Simulation summary

Formula, Symmetry, System, Theory, Remark, IP [eV]
BeCd₂SeTe₂, No. 119, "(100)-oriented surface, 8.5 Å thick film", DFT-PBEsol, -, 5.16
AgSnCl3, R-3, "(10-10) surface, 4.1 Å film", HSE12, -, 7.04
Cu₂HgSiS₃Se, No. 8, "(010)-oriented surface, 11.6 Å thick film", DFT-HSE06, -, 6.34
potassium sodium vanadium selenide KNa₂VSe₄, No. 121, "(100)-oriented surface, 11.2 Å thick film", BEEF-vdW, -, 5.76
Sr3SeTe2, Immm, "(001) surface, 6.9 Å film", mBEEF, -, 4.32
calcium manganese oxide Ca₂MnO₄, -, "(010) slab, thickness ≈ 14 Å, indices referred to the ordered cell", DFT-PBEsol, -, 4.00
RbAuSe, Cmcm, "(100) surface, 13.5 Å film", HISS, -, 5.12
beryllium thallium chloride BeTlCl₃, No. 12, "(110)-oriented surface, 6.8 Å thick film", DFT-HSE06, -, 7.75
RbCaCl3, R3c, "(11-20) surface, 7.5 Å film", DFT-HSE06, -, 7.87
Mg2Zn3STe4, R3m, "(11-20) surface, 8.6 Å film", HSEsol, -, 5.92
W2S3Te, P2/m, "sheet, 3 layers", HSE06+D3, doubtful, 4.70
Cs₂CuAuCl₂Br₄, No. 139, "(100)-oriented surface, 11.2 Å thick film", DFT-r2SCAN, -, 5.87
Sr₃SSe₂, No. 164, "(11-20)-oriented surface, 4.3 Å thick film", DFT-HSE06, -, 5.18
strontium magnesium hydride SrMg₂H₆, No. 162, "(11-20)-oriented surface, 10.2 Å thick film", TASK, "doubtful: the cells may differ in a second way, such as a distortion that only some of them made, so their differences needn't come from the stated change", 5.75
magnesium beryllium selenide MgBeSe₂, No. 156, "(11-20)-oriented surface, 11.6 Å thick film", DFT-r2SCAN, -, 6.05
BaNiO3, P63mc, "(11-20) surface, 11.2 Å film", DFT-PBEsol, -, 4.71